Simulation summary

ordered Rb0.5K0.5Ba3 (space group P-6m2, #187) | PET-OMat-S (machine-learned potential) | volume 68.7 Å³/atom
tetragonal BiOCl, 2D sheet, 1 ML | PBE+D3(BJ) | mean distance to the nearest neighbour 2.572 Å | height between the outermost atoms 5.378 Å | lattice constant a 3.865 Å
FeCo3 (space group C2/c), (001) surface, 4.0 Å film | AM05 | work function 4.83 eV
InSbTe3, 2D sheet | PBE (remark: doubtful) | work function 4.99 eV
Mg3PbO4 (space group I4mm) | rev-vdW-DF2 | volume 17.2 Å³/atom
GeSb2Se4 (space group R3m, #160), V_Se[0] (site 2 of 4), supercell of 28 atoms | HSE06 (remark: doubtful: the step to a band edge, which was taken from another method's bands, may not hold here) | computed widest gap near the Fermi level 0.533 eV | computed gap between filled and empty levels 0.533 eV
Co2SbAsS2 (space group P21, #4) | MS2 (remark: doubtful: it includes the strain energy of another functional's geometry) | energy of mixing from CoSbS and CoAsS in the P213 structure 26.63 meV/atom
Na6O2BrCl (space group Fm-3m, #225), V_Na[0], supercell of 40 atoms | PBE | net spin moment of the cell 0.995 μB | largest spin moment on one atom 0.377 μB